{"compound": "monoclinic copper vanadium oxide (CuV3O8)", "space_group": "#12", "method": "r²SCAN", "remark": "doubtful", "formation energy [eV per atom]": -2.21}